Calculated properties

r²SCAN+rVV10 predicts that a C atom (in C11H13Hf; bonded to 3 H and Hf) of the adsorbed product of the step O-H* + HfCp2Me2 → O-Hf(C5H5)2Me* + CH4 on hydroxylated (-111) surface of monoclinic HfO2 with 2.3 terminal and 2.3 bridging OH groups per nm² (adsorbate coverage of 0.76 per nm²) (remark: the product may have lower forms) has a length of the shortest carbon–hydrogen bond of 1.09 Å, a longest C–H bond length of 1.10 Å, a C-Hf bond distance of 2.27 Å and a vertical position with respect to the top non-H surface atom prior to adsorption of 1.1 Å.
r²SCAN+rVV10 gives a C atom (bonded to 3 H and C; one of 2 alike) of intact adsorbed ZnEt2 on pristine C54 TiSi2(001) (adsorbate coverage of 0.64 per nm²) (remark: the thin slab distorts; the surface is metastable, as it has a lower form) a length of the shortest carbon–hydrogen bond of 1.09 Å, a longest C–H bond length of 1.10 Å, a C–C bond length of 1.53 Å and a vertical position with respect to the top non-H surface atom prior to adsorption of 3.5 Å.
r²SCAN+rVV10 gives a C atom (in C2H6N; bonded to 3 H and N; one of 2 alike) of the adsorbed product of the step SiMe3(NMe2) → SiMe3* + NMe2* on bare β-Si3N4(0001) (coverage 0.67 per nm²) (remark: the surface is metastable, as it has a lower form; the product may have lower forms) a length of the shortest carbon–hydrogen bond of 1.09 Å, a longest C–H bond length of 1.10 Å, a C-N bond distance of 1.45 Å and a vertical position with respect to the top non-H surface atom prior to adsorption of 2.2 Å.
r²SCAN+rVV10 predicts that a C atom (in C2H5; bonded to 3 H and C) of reacted GaEt3 (split into C4H10Ga (on O) and C2H5 (on Mo)) on Mo(110)-(2×1) with 0.5 ML of O in threefold hollow sites (adsorbate coverage of 0.89 per nm²) (remark: other products may be lower) has a length of the shortest carbon–hydrogen bond of 1.09 Å, a longest C–H bond length of 1.10 Å, a C–C bond length of 1.52 Å and a vertical position with respect to the top non-H surface atom prior to adsorption of 1.7 Å.
r²SCAN+rVV10 gives a C atom (bonded to 2 H, C and S) of intact adsorbed BuSH on Ir(111) (clean surface) (adsorbate coverage of 0.98 per nm²) a length of the shortest carbon–hydrogen bond of 1.09 Å, a longest C–H bond length of 1.10 Å, a C–C bond length of 1.51 Å, a C-S bond distance of 1.84 Å and a vertical position with respect to the top non-H surface atom prior to adsorption of 3.2 Å.
r²SCAN+rVV10 gives a C atom (bonded to 3 H and N; one of 4 alike) of intact adsorbed Zr(NEtMe)4 on bare CoSi2(111), ending in a Si-Co-Si trilayer (coverage 0.91 per nm²) a length of the shortest carbon–hydrogen bond of 1.09 Å, a longest C–H bond length of 1.10 Å, a C-N bond distance of 1.48 Å and a vertical position with respect to the top non-H surface atom prior to adsorption of 2.5 Å.
r²SCAN+rVV10 gives a C atom (bonded to 2 H, C and Ru) of intact adsorbed RuCpEt(CO)2 on Ru(0001) with one hcp-bound O atom per four top-layer Ru atoms (2×2 periodicity) (adsorbate coverage of 0.99 per nm²) (remark: at best metastable, as a reacted form is lower) a length of the shortest carbon–hydrogen bond of 1.08 Å, a longest C–H bond length of 1.09 Å, a C–C bond length of 1.51 Å, a C-Ru bond distance of 2.22 Å and a vertical position with respect to the top non-H surface atom prior to adsorption of 2.6 Å.
r²SCAN+rVV10 gives a C atom (bonded to 3 H and Al; one of 2 alike) of intact adsorbed AlMe2Cl on NH2/NH3-terminated AlN(0001) (3:1, one adsorbate on each top Al atom) (adsorbate coverage of 1.00 per nm²) (remark: the slab has an unscreened polarization field) a length of the shortest carbon–hydrogen bond of 1.09 Å, a longest C–H bond length of 1.10 Å, a C-Al bond distance of 1.97 Å and a vertical position with respect to the top non-H surface atom prior to adsorption of 2.8 Å.